crystal & case & method & remark & result \\
\hline
amorphous InGaZnO4 & metal with the most spin at an O vacancy (charge +1) & DFT (r2SCAN) & not checked against measurements; a learned potential made the glass; this method's Ga and In couplings were 30 to 70% too small in two measured radicals; the isotropic part lacks core polarization; such forms are almost never the stable ones; some sites may ionize in a larger cell; some sites ionize in HSE06 & isotropic ⁶⁹Ga hyperfine coupling (mean over 25 sites where that is Ga) 1702 MHz; isotropic ⁶⁹Ga hyperfine coupling (lowest of 25 sites where that is Ga) 825 MHz; isotropic ⁶⁹Ga hyperfine coupling (highest of 25 sites where that is Ga) 4466 MHz; scatter (1σ) of the isotropic ⁶⁹Ga hyperfine coupling (over 25 sites where that is Ga) 739 MHz \\
amorphous Ga-Zn oxide (Ga:Zn = 5:1) & Ga atom (neighbours O at 1.81, 1.84 and 1.86 Å; nearest metal Ga at 2.73 Å; 1.86 Å from the defect) with the most spin in its sphere at an O vacancy holding one H (charge 0; as H on metal; the missing O was bonded to 2 Ga and 1 Zn; nearest metals Ga at 1.8 Å, Ga at 2.0 Å, Zn at 2.4 Å, Ga at 3.1 Å and Ga at 3.1 Å) & HSE06 on r²SCAN geometries & not checked against measurements; a learned potential made the glass; this method's Ga and In couplings were 30 to 70% too small in two measured radicals; the isotropic part lacks core polarization; this form is never the stable one in HSE06 & isotropic average Tr(A)/3 of the ⁶⁹Ga hyperfine tensor 972 MHz; ⁶⁹Ga principal HFCC (smallest in magnitude) 905 MHz; ⁶⁹Ga hyperfine tensor eigenvalue of second-largest magnitude 909 MHz; ⁶⁹Ga hyperfine principal value (largest in magnitude) 1101 MHz \\